Q: What does rev-vdW-DF2 give for CH2OH/Ru(10-15) with 1.8 acac nm⁻² preadsorbed (1.69 nm² cell, acac: acetylacetonate)?
A: The closest C(ads)–Ru(surf) contact is 2.09 Å, the closest O(ads)–Ru(surf) contact is 2.14 Å, the intra-adsorbate C–H bond length is 1.10 Å, the intra-adsorbate C–O bond length is 1.45 Å and the intra-adsorbate O–H bond length is 1.03 Å.